DFT results

With PBE, we obtain for WMoSi4 (Cmmm, No. 65) (remark: doubtful: it includes the strain energy of another functional's geometry) an energy relative to the composition-weighted average of WSi2 and MoSi2 in their I4/mmm forms of -1.606 meV per atom.